formula; space group; case; functional; direction-independent on-site spring constant k of chlorine [eV/Å²]
3C-silicon carbide; F-43m; Cl_C center, charge +2, 1 unpaired electron; r2SCAN; 10.1